DFT results

* non-crystalline HfO2 with 6.7 surface OH groups per square nanometer, reaction Hf(NMe2)4 → HfC8H24N4(H)* (in which the surface's O-H bond parts, with what it took from the surface in brackets; Hf(NMe2)4 = tetrakis(dimethylamido)hafnium) at a full inhibitor layer of butylphosphonic acid (bound by BuPO3H2 + OH* → PC4H10O3* + H2O; 3.3 per nm²), 1.19 nm² supercell, gas pressure 10 Pa: transition-state theory on optB88-vdW//r²SCAN+rVV10 (remark: not checked against measurements; an unconfirmed saddle; one patch of a glass that a learned potential made; with estimated vibrations) log10 of the rate constant of the reaction from the adsorbed state in s⁻¹ (250 °C) -2.4
* amorphous Si3N4, surface groups: 4.3 NH2/nm² + 4.3 NH/nm², reaction N-H* + WCl5 → N-WCl4* + HCl at a full inhibitor layer of acetic acid (bound by AcOH + NH2* → C2H3O2* + NH3; 4.3 per nm²), 1.16 nm² supercell, gas pressure 10 Pa: transition-state theory on rev-vdW-DF2//r²SCAN+rVV10 (remark: not checked against measurements; its edge-sharing tetrahedra may be unusually reactive; one patch of a glass that a learned potential made; the slab has a lower form; with estimated vibrations) log10 of the rate constant of the reaction from the adsorbed state in s⁻¹ (400 °C) -1.4
* clean (100)-oriented TiN surface, reaction [C6H4N3]* + Ru(tmm)(CO)3 → [C6H4N3]Ru(tmm)(CO)2* + CO (Ru(tmm)(CO)3 = tricarbonyl(trimethylenemethane)ruthenium) at a full inhibitor layer of benzotriazole (bound by benzotriazole → C6H4N3* + ½ H2; 5.0 per nm²), less one molecule per cell,, 1.78 nm² supercell, gas pressure 10 Pa: transition-state theory on optB88-vdW//r²SCAN+rVV10 (remark: not checked against measurements; from a constrained structure, not a true saddle; with estimated vibrations) log10 of the rate constant of the reaction from the adsorbed state in s⁻¹ (250 °C) -37.7
* bare Ru(0001), reaction [C6H6N]* + Ru(dmbd)(CO)3 → [C6H6N]Ru(dmbd)(CO)2* + CO (Ru(dmbd)(CO)3 = tricarbonyl(2,3-dimethylbutadiene)ruthenium) at a full inhibitor layer of aniline (bound by aniline → C6H6N* + ½ H2; 1.9 per nm²), 1.57 nm² cell, gas at 10 Pa: transition-state theory on optB88-vdW//r²SCAN+rVV10 (remark: not checked against measurements; from a constrained structure, not a true saddle; with estimated vibrations) log10 of the rate constant of the reaction from the adsorbed state in s⁻¹ (250 °C) 5.7